Relaxed structures from a DFT study of Bi on As's site at the Ga core of the 30° Shockley partial in GaAs (F-43m)

They can include metastable forms and reference structures, such as a clean host or a free molecule. Learned potentials proposed many of the starting structures, and made any amorphous part.

The defect in the dipole's cell (As287BiGa288, charge +1, net moment 1 μB), relaxed in r2SCAN:
576
Lattice="21.4436 -19.6645 0.9696 20.3312 19.6645 -0.8532 0 0 16.0337" pbc="T T T"
As 12.504 9.383 -0.346
Ga 28.721 10.226 -0.286
As 17.197 6.13 -0.183
Ga 26.449 6.947 -0.199
As 19.489 9.394 -0.164
As 26.424 9.395 -0.208
Ga 14.833 10.208 -0.232
Ga 21.805 10.208 -0.157
As 14.859 12.673 -0.207
Ga 24.116 13.479 -0.151
As 21.909 2.851 -0.069
Ga 17.261 3.68 -0.117
Ga 24.209 3.675 -0.091
As 24.147 6.125 -0.149
Ga 19.515 6.941 -0.15
As 21.807 12.662 -0.123
Ga 17.193 13.484 -0.133
As 24.141 15.933 -0.077
Ga 22.021 0.4 0.05
As 17.276 15.941 -0.036
Ga 19.6 16.779 -0.017
As 12.971 -0.459 0.141
Ga 15.216 0.41 0.053
Ga 12.988 -2.919 0.286
Ga 26.821 -2.863 0.259
As 29.291 -6.945 0.407
As 31.642 -3.593 0.44
Ga 10.73 -6.305 0.468
Ga 31.618 -6.083 0.502
As 10.759 -3.897 0.475
As 8.393 -7.007 0.595
Ga 6.104 -2.902 0.719
Ga 34.005 -2.8 0.864
As 6.141 -0.428 0.858
Ga 3.905 0.443 0.963
As 41.217 -0.42 1.091
Ga 38.927 0.419 1.151
As 4.223 2.884 1.201
As 34.158 -0.356 1.262
Ga 6.584 3.685 1.266
As 6.638 6.142 1.368
Ga 34.486 3.765 1.509
As 34.526 6.201 1.536
Ga 8.984 6.924 1.558
Ga 11.33 10.244 1.62
As 11.429 2.804 1.683
As 32.19 2.999 1.679
As 13.694 6.119 1.727
Ga 29.904 7.002 1.677
As 29.891 9.438 1.694
As 9.584 -0.624 1.763
Ga 13.746 3.665 1.8
As 27.615 6.151 1.798
Ga 16.019 6.941 1.807
As 16.004 9.399 1.785
As 22.961 9.39 1.843
Ga 18.329 10.211 1.839
Ga 25.268 10.207 1.805
As 25.264 12.656 1.834
As 18.433 2.855 1.912
As 25.373 2.86 1.917
Ga 20.742 3.672 1.923
Ga 27.661 3.701 1.87
As 20.679 6.123 1.863
Ga 22.989 6.939 1.856
As 18.343 12.667 1.874
Ga 20.663 13.487 1.892
As 30.039 -0.408 1.972
Ga 25.504 0.408 2.023
As 20.721 15.943 1.978
Ga 23.034 16.776 1.957
As 16.279 -0.419 2.114
As 23.209 -0.42 2.055
Ga 11.768 0.392 2.075
Ga 18.576 0.407 2.072
As 18.732 -16.784 2.204
Ga 21.046 -15.955 2.171
As 21.108 -13.501 2.248
As 21.03 -3.687 2.194
Ga 16.407 -2.87 2.215
Ga 23.336 -2.871 2.201
Ga 16.501 -12.663 2.31
Ga 23.429 -12.684 2.26
As 16.502 -10.216 2.333
As 23.45 -10.228 2.288
Ga 18.812 -9.404 2.29
Ga 25.774 -9.417 2.333
As 18.787 -6.953 2.273
As 25.764 -6.959 2.308
Ga 21.098 -6.139 2.258
As 14.116 -3.705 2.305
As 28.043 -3.68 2.289
Ga 30.365 -2.828 2.348
Ga 14.156 -6.158 2.35
Ga 28.089 -6.138 2.381
Ga 9.559 -3.011 2.406
Ga 32.168 0.658 2.372
As 30.451 -10.263 2.486
Ga 11.876 -9.437 2.465
As 11.862 -6.997 2.494
As 32.795 -6.942 2.539
Ga 7.235 -6.201 2.614
As 7.255 -3.758 2.668
Ga 7.496 0.413 2.744
Ga 35.136 -6.154 2.754
As 35.196 -3.693 2.841
Ga 37.553 -2.889 2.934
As 2.832 -0.423 2.971
Ga 0.548 0.423 3.028
As 37.789 -0.434 3.138
Ga 35.51 0.375 3.229
As 7.798 2.826 3.258
As 35.618 2.862 3.454
Ga 10.172 3.582 3.608
As 10.166 6.067 3.594
Ga 33.377 6.999 3.56
Ga 31.077 3.854 3.693
As 31.05 6.266 3.682
Ga 12.495 6.923 3.7
As 12.497 9.399 3.65
Ga 28.736 10.225 3.72
As 14.931 2.845 3.845
As 28.836 2.869 3.847
As 17.192 6.122 3.826
Ga 26.456 6.963 3.805
As 19.492 9.392 3.843
As 26.429 9.409 3.8
Ga 14.829 10.216 3.775
As 14.849 12.68 3.802
As 21.914 2.856 3.938
Ga 17.253 3.669 3.896
Ga 24.212 3.677 3.914
As 24.156 6.129 3.858
Ga 19.512 6.937 3.859
Ga 21.808 10.21 3.851
As 21.82 12.667 3.882
Ga 17.182 13.486 3.879
Ga 24.132 13.489 3.856
As 24.19 15.947 3.927
Ga 28.905 0.389 3.992
As 17.239 15.944 3.969
Ga 19.569 16.776 3.991
As 19.766 -0.417 4.068
As 26.624 -0.421 4.064
Ga 15.059 0.403 4.088
Ga 22.058 0.406 4.051
As 22.186 -16.781 4.168
Ga 17.582 -15.956 4.226
Ga 24.516 -15.952 4.181
As 17.571 -3.691 4.217
As 24.522 -3.692 4.221
Ga 19.868 -2.869 4.186
As 12.734 -0.439 4.198
As 17.642 -13.5 4.295
As 24.586 -13.498 4.267
Ga 19.953 -12.68 4.261
Ga 26.918 -12.687 4.331
As 19.966 -10.225 4.29
Ga 15.35 -9.408 4.349
Ga 22.283 -9.411 4.289
As 15.327 -6.962 4.339
As 22.263 -6.957 4.271
Ga 17.63 -6.142 4.279
Ga 24.582 -6.146 4.296
Ga 12.941 -2.887 4.298
Ga 26.838 -2.868 4.255
As 13.049 -10.234 4.437
As 26.951 -10.225 4.351
As 29.298 -6.937 4.409
As 31.663 -3.589 4.397
Ga 29.285 -9.412 4.461
Ga 10.671 -6.14 4.486
Ga 31.629 -6.075 4.503
As 10.638 -3.662 4.499
As 8.385 -6.993 4.604
Ga 6.176 -2.903 4.72
As 6.416 -0.439 4.814
Ga 34.043 -2.85 4.851
Ga 4.091 0.417 4.934
Ga 32.252 0.652 4.863
As 41.156 -0.424 5.123
Ga 38.873 0.419 5.191
As 4.251 2.873 5.198
As 34.377 -0.431 5.256
Ga 6.6 3.675 5.258
As 6.648 6.136 5.364
Ga 34.513 3.764 5.475
As 34.537 6.201 5.539
As 32.233 2.977 5.637
Ga 8.989 6.924 5.558
Ga 11.33 10.246 5.625
As 11.387 2.78 5.713
As 13.682 6.1 5.73
Ga 29.901 7.008 5.712
As 29.891 9.443 5.716
Ga 13.726 3.639 5.813
Ga 27.661 3.702 5.824
As 27.613 6.152 5.8
Ga 16.011 6.931 5.813
As 16.001 9.391 5.788
Ga 18.327 10.205 5.843
Ga 25.266 10.203 5.816
As 25.257 12.65 5.849
As 18.437 2.856 5.918
As 25.373 2.86 5.924
Ga 20.745 3.673 5.93
As 20.68 6.124 5.871
Ga 22.99 6.938 5.86
As 22.959 9.389 5.852
As 18.347 12.661 5.874
Ga 20.667 13.485 5.893
Ga 23.044 16.782 5.945
As 30.243 -0.347 5.956
Ga 18.592 0.408 6.044
As 20.731 15.942 5.965
As 16.303 -0.424 6.062
As 23.197 -0.42 6.082
Ga 25.487 0.408 6.055
As 18.72 -16.784 6.213
Ga 21.037 -15.952 6.182
As 21.029 -3.687 6.203
Ga 16.409 -2.874 6.211
Ga 23.335 -2.872 6.199
As 21.104 -13.498 6.257
Ga 16.508 -12.66 6.314
Ga 23.425 -12.676 6.269
As 16.505 -10.213 6.345
As 23.451 -10.221 6.297
Ga 18.814 -9.402 6.3
Ga 25.778 -9.409 6.343
As 18.787 -6.952 6.287
As 25.774 -6.949 6.314
Ga 14.161 -6.16 6.345
Ga 21.098 -6.139 6.269
As 14.118 -3.71 6.285
As 28.068 -3.66 6.286
Ga 30.395 -2.788 6.295
Ga 11.627 0.38 6.271
Ga 11.876 -9.438 6.439
As 11.865 -7 6.436
Ga 28.101 -6.123 6.382
As 30.452 -10.264 6.49
As 32.792 -6.939 6.548
Ga 7.229 -6.213 6.633
Ga 9.526 -3.01 6.624
As 7.228 -3.774 6.715
Ga 35.133 -6.156 6.774
As 35.183 -3.694 6.873
As 2.873 -0.416 6.91
Ga 7.351 0.432 6.944
Ga 37.537 -2.88 6.953
Ga 0.586 0.424 6.986
As 37.718 -0.418 7.193
As 9.517 -0.617 7.254
Ga 35.434 0.457 7.29
As 7.759 2.85 7.286
As 35.608 2.91 7.467
Ga 10.149 3.597 7.63
As 10.156 6.074 7.604
Ga 33.375 7.007 7.559
As 12.506 9.379 7.642
Ga 31.084 3.735 7.665
As 31.075 6.185 7.682
Ga 12.494 6.912 7.702
Ga 28.721 10.225 7.731
As 28.808 2.914 7.84
As 17.196 6.131 7.834
Ga 26.45 6.945 7.813
As 26.424 9.393 7.809
Ga 14.833 10.206 7.781
As 14.861 12.67 7.807
Ga 29.001 0.485 7.905
As 14.949 2.848 7.852
As 21.91 2.852 7.948
Ga 17.26 3.68 7.9
Ga 24.211 3.675 7.92
As 24.148 6.126 7.867
Ga 19.514 6.942 7.867
As 19.489 9.395 7.853
Ga 21.804 10.208 7.859
As 21.807 12.662 7.893
Ga 17.195 13.482 7.879
Ga 24.116 13.48 7.866
As 24.141 15.933 7.939
As 26.711 -0.407 8.046
As 17.282 15.939 7.95
Ga 19.606 16.778 7.986
As 19.724 -0.416 8.084
Ga 15.215 0.41 8.07
Ga 22.024 0.401 8.066
As 22.197 -16.782 8.166
Ga 17.59 -15.95 8.239
Ga 24.526 -15.955 8.178
As 17.56 -3.686 8.228
As 24.517 -3.686 8.217
Ga 19.863 -2.866 8.196
Ga 26.825 -2.862 8.234
As 12.97 -0.459 8.159
As 17.642 -13.495 8.305
As 24.589 -13.5 8.266
Ga 19.955 -12.678 8.271
Ga 26.924 -12.699 8.333
As 19.97 -10.224 8.299
Ga 22.286 -9.409 8.298
As 22.27 -6.954 8.278
Ga 17.62 -6.138 8.289
Ga 24.589 -6.142 8.301
Ga 12.988 -2.919 8.304
As 13.029 -10.212 8.444
As 26.952 -10.234 8.357
Ga 15.34 -9.406 8.357
As 15.313 -6.957 8.351
As 29.292 -6.944 8.414
As 31.638 -3.587 8.364
Ga 29.286 -9.422 8.469
Ga 10.73 -6.305 8.486
Ga 31.618 -6.082 8.513
As 10.758 -3.897 8.493
As 8.393 -7.007 8.613
Ga 6.104 -2.902 8.735
Ga 34.002 -2.837 8.873
As 6.141 -0.428 8.874
Ga 3.904 0.442 8.98
As 41.23 -0.423 9.11
Ga 38.945 0.418 9.168
As 4.221 2.883 9.217
As 34.215 -0.385 9.272
Ga 6.583 3.682 9.281
As 6.636 6.138 9.384
Ga 34.517 3.777 9.506
As 34.532 6.209 9.545
Ga 8.982 6.918 9.573
Ga 11.342 10.21 9.617
As 11.428 2.805 9.699
As 32.21 3.029 9.711
As 13.691 6.122 9.738
Ga 29.905 7 9.69
As 29.892 9.437 9.712
As 9.583 -0.624 9.78
Ga 13.745 3.668 9.815
As 27.617 6.146 9.811
Ga 16.018 6.941 9.822
As 16.002 9.398 9.801
Ga 25.268 10.206 9.821
As 18.432 2.856 9.928
As 25.374 2.859 9.93
Ga 20.742 3.672 9.939
Ga 27.661 3.696 9.866
As 20.678 6.124 9.88
Ga 22.988 6.939 9.871
As 22.96 9.391 9.86
Ga 18.326 10.211 9.855
As 18.343 12.668 9.889
As 25.263 12.656 9.851
Ga 20.663 13.487 9.908
As 30.034 -0.353 10.002
Ga 25.515 0.409 10.028
As 20.717 15.943 9.99
Ga 23.032 16.775 9.973
As 16.278 -0.418 10.131
As 23.218 -0.419 10.068
Ga 11.767 0.393 10.092
Ga 18.575 0.408 10.088
As 18.739 -16.784 10.216
Ga 21.052 -15.954 10.186
As 21.04 -3.685 10.208
Ga 16.408 -2.869 10.233
Ga 23.35 -2.87 10.21
Ga 30.275 -2.78 10.189
Ga 32.21 0.661 10.195
As 21.109 -13.5 10.264
Ga 16.509 -12.659 10.323
Ga 23.429 -12.684 10.275
As 16.505 -10.213 10.349
As 23.449 -10.228 10.304
Ga 18.815 -9.401 10.305
Ga 25.773 -9.419 10.348
As 18.79 -6.951 10.29
As 25.766 -6.959 10.323
Ga 21.102 -6.137 10.274
As 14.116 -3.705 10.323
As 28 -3.682 10.275
Ga 14.156 -6.157 10.367
Ga 28.094 -6.147 10.389
Ga 9.557 -3.011 10.424
As 30.45 -10.272 10.501
Ga 11.876 -9.437 10.482
As 11.862 -6.997 10.511
As 32.811 -6.989 10.531
Ga 7.234 -6.2 10.631
As 7.253 -3.757 10.685
Ga 35.144 -6.167 10.774
As 35.247 -3.7 10.839
Ga 7.495 0.412 10.761
Ga 37.59 -2.898 10.928
As 2.835 -0.425 10.99
Ga 0.553 0.421 11.048
As 37.798 -0.436 11.154
Ga 35.541 0.426 11.224
As 7.797 2.824 11.275
As 35.638 2.892 11.461
Ga 10.171 3.581 11.625
As 10.165 6.065 11.612
Ga 33.382 6.997 11.574
Ga 31.053 3.856 11.711
As 31.052 6.267 11.698
Ga 12.495 6.919 11.717
As 12.497 9.391 11.668
Ga 28.734 10.227 11.735
As 17.19 6.123 11.844
Ga 26.456 6.958 11.82
As 26.429 9.405 11.815
Ga 14.827 10.209 11.794
As 14.855 12.675 11.821
As 14.928 2.849 11.863
As 28.817 2.886 11.87
Ga 17.252 3.67 11.912
Ga 24.211 3.676 11.929
As 24.155 6.128 11.873
Ga 19.51 6.938 11.876
As 19.49 9.393 11.861
Ga 21.806 10.211 11.868
As 21.818 12.668 11.9
Ga 17.186 13.488 11.896
Ga 24.131 13.488 11.873
As 24.185 15.946 11.945
Ga 28.885 0.422 12.032
As 21.913 2.854 11.953
As 17.245 15.946 11.988
Ga 19.573 16.774 12.009
As 19.766 -0.418 12.082
As 26.62 -0.419 12.081
Ga 15.058 0.406 12.104
Ga 22.058 0.404 12.062
As 22.185 -16.784 12.186
Ga 24.514 -15.958 12.198
Ga 17.607 -15.945 12.24
As 17.576 -3.691 12.234
As 24.526 -3.691 12.239
Ga 19.875 -2.869 12.202
As 12.733 -0.438 12.214
As 17.647 -13.492 12.311
As 24.579 -13.506 12.284
Ga 19.959 -12.676 12.278
Ga 26.91 -12.703 12.348
As 19.968 -10.222 12.307
Ga 22.285 -9.409 12.306
As 22.266 -6.954 12.288
Ga 17.632 -6.142 12.295
Ga 24.587 -6.146 12.313
Ga 12.941 -2.886 12.315
Ga 26.842 -2.864 12.273
As 26.934 -10.246 12.368
Ga 15.351 -9.409 12.366
As 15.328 -6.963 12.356
As 29.27 -6.983 12.428
Bi 31.677 -3.584 12.38
As 13.049 -10.236 12.453
Ga 29.264 -9.447 12.478
Ga 31.63 -6.263 12.527
Ga 10.671 -6.141 12.503
As 10.638 -3.662 12.516
As 8.384 -6.992 12.62
Ga 6.173 -2.903 12.738
As 6.417 -0.44 12.833
Ga 34.217 -2.813 12.888
Ga 4.092 0.415 12.953
As 41.156 -0.425 13.141
Ga 32.209 0.643 13.082
As 34.391 -0.379 13.238
Ga 38.873 0.422 13.211
As 4.25 2.871 13.217
Ga 6.598 3.672 13.276
As 6.646 6.131 13.382
Ga 34.527 3.763 13.494
As 34.534 6.2 13.558
Ga 8.987 6.918 13.577
As 11.386 2.781 13.731
As 32.224 3 13.655
Ga 29.897 7.012 13.729
As 29.889 9.445 13.73
Ga 11.339 10.214 13.662
Ga 13.725 3.643 13.833
As 13.679 6.105 13.753
As 27.61 6.154 13.82
Ga 16.01 6.931 13.832
As 15.999 9.39 13.808
Ga 25.266 10.201 13.832
As 18.438 2.856 13.934
As 25.365 2.859 13.941
Ga 20.746 3.672 13.946
Ga 27.648 3.706 13.862
As 20.68 6.123 13.886
Ga 22.99 6.938 13.877
As 22.959 9.389 13.868
Ga 18.325 10.206 13.861
As 25.257 12.649 13.866
As 18.346 12.663 13.894
Ga 20.666 13.486 13.912
As 30.17 -0.345 14.021
As 20.725 15.942 13.99
Ga 23.039 16.781 13.966
As 16.303 -0.424 14.077
As 23.188 -0.423 14.095
Ga 18.593 0.407 14.059
Ga 25.472 0.407 14.075
As 18.722 -16.782 14.234
Ga 21.04 -15.952 14.201
As 21.034 -3.688 14.222
Ga 16.41 -2.874 14.226
Ga 23.342 -2.873 14.223
As 21.103 -13.498 14.276
Ga 16.509 -12.661 14.332
Ga 23.424 -12.678 14.287
As 23.448 -10.222 14.315
Ga 18.814 -9.403 14.317
As 18.787 -6.952 14.303
As 25.772 -6.952 14.334
Ga 21.098 -6.14 14.286
As 14.119 -3.71 14.3
As 28.026 -3.666 14.334
Ga 11.627 0.381 14.288
As 16.504 -10.214 14.362
Ga 25.774 -9.413 14.361
Ga 14.162 -6.161 14.361
Ga 28.102 -6.135 14.409
As 30.451 -10.273 14.509
Ga 11.876 -9.44 14.457
As 11.865 -7.002 14.452
Ga 30.319 -2.774 14.476
As 32.803 -6.984 14.594
Ga 7.228 -6.213 14.65
Ga 9.525 -3.009 14.641
As 7.227 -3.774 14.731
Ga 35.137 -6.16 14.788
As 35.227 -3.691 14.928
As 2.872 -0.417 14.928
Ga 37.564 -2.881 14.99
Ga 0.584 0.423 15.004
Ga 7.352 0.432 14.963
As 37.693 -0.413 15.202
As 9.518 -0.617 15.271
Ga 35.408 0.485 15.347
As 7.76 2.85 15.304
As 35.604 2.928 15.5
Ga 10.15 3.597 15.649
As 10.156 6.075 15.625
Ga 33.372 7.002 15.584
Ga 31.066 3.741 15.713
As 31.069 6.189 15.695
Ga 12.494 6.914 15.733
As 14.95 2.848 15.869
As 28.793 2.915 15.875
Ga 28.956 0.482 15.99
As 19.722 -0.417 16.1
As 26.679 -0.41 16.065
As 22.196 -16.783 16.186
Ga 24.526 -15.955 16.197
As 17.559 -3.687 16.244
Ga 19.861 -2.868 16.212
Ga 17.591 -15.945 16.259
As 17.641 -13.493 16.325
As 24.589 -13.501 16.284
Ga 19.954 -12.677 16.289
Ga 26.923 -12.699 16.35
As 19.969 -10.224 16.317
Ga 22.284 -9.409 16.316
As 22.268 -6.955 16.296
Ga 17.619 -6.139 16.306
Ga 24.587 -6.143 16.321
As 24.512 -3.688 16.254
As 26.951 -10.234 16.375
Ga 15.338 -9.408 16.375
As 15.312 -6.958 16.367
As 13.028 -10.216 16.461
Ga 29.284 -9.422 16.485
